Computed values

## gaseous Si(iPr)4, name: tetraisopropylsilane
binary-encounter-Bethe (BEB) theory on G0W0 levels//ωB97X-D3(BJ) results
remark: not checked against measurements
total electron impact ionisation cross-section at 10 eV: 0.197 Å²
total electron impact ionisation cross-section at 12 eV: 1.17 Å²
total electron impact ionisation cross-section at 15 eV: 5.37 Å²
total electron impact ionisation cross-section at 20 eV: 14.8 Å²
total electron impact ionisation cross-section at 30 eV: 28.2 Å²
total electron impact ionisation cross-section at 50 eV: 38.4 Å²

## amorphous 3:1:2 indium-gallium-zinc oxide, O atom (bonded to 2 In, 1 Ga and 1 Zn; 3.34 Å from the defect) at an O vacancy (charge 0; the missing O was bonded to 4 In; nearest metals In at 2.0 Å, In at 2.1 Å, In at 2.2 Å, In at 2.6 Å and Ga at 3.5 Å)
LAK on r²SCAN geometries results
remark: such values missed their lab check; a learned potential made the glass; includes a lasting rearrangement of the glass
C_Q(¹⁷O): -2.53 MHz

## HfO2 + 6.25 at.% Sc + 6.25 at.% P (cation basis), orthorhombic Pbca, antipolar, stress-free, one quasi-random Hf28Sc2P2O64 cell
DFT-PBEsol results
remark: not checked against measurements
E − E_Pca2_1: 13.5 meV per formula unit

## InP (indium(III) phosphide), Be at the In position (Be_In), in its lowest form at each charge
DFT-r2SCAN results
relaxation volume for q = -1, EF at the VBM: -25.5 Å³
ΔV_rel (q = -1, EF = EC): -39.2 Å³
strain derivative of the defect formation energy, dE_f/dε, for biaxial tension in the (001) plane, q = -1, EF at the VBM: 99 meV/%
formation energy change per unit tensile strain under [110] uniaxial stress, q = -1, EF at the valence band maximum: 49 meV/%

## amorphous 3:2:1 indium-gallium-zinc oxide, O atom (bonded to 2 Ga and 1 Zn; 3.84 Å from the defect) at interstitial H (charge -1; as a hydroxyl; nearest metals Zn at 2.4 Å, Zn at 2.6 Å, Ga at 2.7 Å, In at 2.7 Å and In at 3.0 Å)
DFT-r2SCAN results
remark: such values missed their lab check; a learned potential made the glass; metals trap two of the electrons, and in HSE06 such forms are almost never as stable as charge +1; includes a lasting rearrangement of the glass
C_Q(¹⁷O): 6.20 MHz
quadrupolar asymmetry parameter ηQ: 0.46

## clean (100) surface of germanium with p(2×2) ordering of buckled dimers, Si atom (bonded to N and 3 C; one of 2 alike) of intact adsorbed SiMe3(NHSiMe3), coverage 0.78 per nm²
r²SCAN+rVV10 results
length of the Si–N bond: 1.83 angstrom
shortest Si–C bond length: 1.85 angstrom
Si-C bond length (max): 1.87 angstrom
z − z(top heavy atom of the adsorbate-free surface): 2.4 angstrom

## H single adatom on wurtzite-structure ZnO (10-10), no adsorbates
r²SCAN+rVV10 results
remark: may depend on the cell and k-mesh
nearest-neighbour distance to O at the saddle point for the most facile hop: 0.97 angstrom
vertical distance above the clean surface's outermost atom at the saddle of the minimum-barrier hop: -0.67 angstrom
q_Bader(TS), lowest-barrier hop: 0.54 e
magnitude of the adatom's Hirshfeld magnetic moment (spin only) at the easiest hop's transition state: 0.00 μB

## otherwise H-terminated diamond (111) surface, reaction H(g) + NH2* → NH* + H2(g) (abstraction by a radical) at a surface C atom, a neighbouring C bears H, 0.88 nm² cell
r²SCAN+rVV10 results
zero-point vibrational contribution to the activation energy out of the adsorbed precursor state: -0.11 eV
ZPE(TS) − ZPE(separated reactants): -0.06 eV
ΔZPE_ads before reaction: 0.05 eV
zero-point vibrational energy (ZPVE) correction to the reaction energy between separated reactants and separated products: -0.12 eV

## trimethylsilylated α-cristobalite SiO2(101) with 2.4 OSiMe3 and 2.4 OH per nm², etch step (*O)Si(CH3)3 + HF(g) + NH3(g) → (*O)SiF(CH3)2 + CH4(g) + NH3(g) (HF replacing CH3, with NH3 as the proton's relay), 1.63 nm² cell
HSE06-D3(BJ)//r²SCAN+rVV10 results
remark: not checked against measurements; a proton is already shared or passed in the adsorbed state
initial-state coadsorption energy E_coads for both molecules (negative values indicate binding): -1.42 eV

## amorphous In-Ga-Zn oxide (In:Ga:Zn = 1:4:1), O atom (bonded to 3 Ga; 3.67 Å from the defect) at interstitial H (charge +1; as a hydroxyl; nearest metals Ga at 2.3 Å, Ga at 2.4 Å, Ga at 2.7 Å, Ga at 3.0 Å and Ga at 3.0 Å)
DFT-r2SCAN results
remark: not checked against measurements; a learned potential made the glass; without the cell's charged background, about 0.2 eV higher per unit of positive charge; with the core hole its sign may differ
initial-state chemical shift of the O 1s binding energy from its mean in the defect-free film: -0.05 eV
initial-state chemical shift of the O 1s XPS binding energy from the same atom's defect-free value: 0.16 eV

## pristine (10-10) facet of Ru, ordered monolayer of the phosphonic acid C8H19O3P (R-PO(OH)2 → RPO3H* + ½ H2, R = octyl), 4.36 molecules per nm², 1 per cell
optB88-vdW on rev-vdW-DF2 geometries results
remark: not checked against measurements; noisy by about 0.05 eV
substrate workfunction (WF) before SAM deposition: 5.05 eV

## hydroxyl-covered monoclinic ZrO2(-111) with a bridging OH density of 4.5 × 10¹⁴ cm⁻², surface Zr atom (bonded to 6 O, and to Cl of the adsorbate; 1.3 Å below the adsorbate-free surface's top heavy atom) beside the adsorbed product of the step O-H* + AlMe2Cl → O-AlMeCl* + CH4, coverage 0.75 per nm²
r²SCAN on r²SCAN+rVV10 geometries results
remark: the product may have lower forms
Q_Bader of Zr (ground state): 2.65 e
final-state Bader charge of Zr, including the core-hole charge: 2.68 e